Simulation summary

When a sheet of WS2 (tungsten disulfide) is calculated with DFT-r2SCAN, the ionization potential is 5.91 eV.
When a sheet of In3GaTe4 (biaxial strain ε∥ = +3%) is calculated with BLYP, the ionization potential is 4.97 eV.
When a sheet of HgI2 is calculated with DFT-PBE, the ionization potential is 6.24 eV.
We ran DFT-PBE on a sheet of MoSeTe (biaxial strain ε∥ = +1.5%) (remark: doubtful) and found that its ionization potential is 5.54 eV.
We ran rSCAN on a sheet of PbSiAs2 (remark: doubtful) and found that its ionization potential is 4.09 eV.
We ran DFT-PBEsol on a sheet of HfSn2S4Se2 (biaxial strain ε∥ = +2.4%) (remark: doubtful) and found that its ionization potential is 6.57 eV.
We ran DFT-PBEsol on a sheet of Tl2O (thallium(I) oxide) (biaxial strain ε∥ = +1.5%) and found that its ionization potential is 4.86 eV.
When a sheet of In3GaS4 is calculated with HSE03 (remark: doubtful), the ionization potential is 6.84 eV.